Simulation summary

Compound  Case  Theory  Remark  ε(+1/0) − E_VBM, 4H-SiC [eV]  ε(0/-1) − E_VBM, 4H-SiC [eV]  ε(-1/-2) − E_VBM, 4H-SiC [eV]
C at the Si site near the interface of nitrided SiO2 over 4H-SiC(11-20)  4-fold C-coordinated site in 4H-SiC, 3.7 Å away from interface 1  r2SCAN meta-GGA  one site in one model; one charge is only metastable; the same calculation in HSE06 missed its lab check  -0.08  2.61  3.03